First-principles data

Q: What does r2SCAN+D4 give for ZnPSeS2 (C2/m, no. 12)?
A: The theoretical smallest valence-to-conduction band gap at the same k-point is 2.467 eV.

Q: What does HSE06 give for CuPbAsO4 (P-1)?
A: The theoretical smallest valence-to-conduction band gap at the same k-point is 3.407 eV.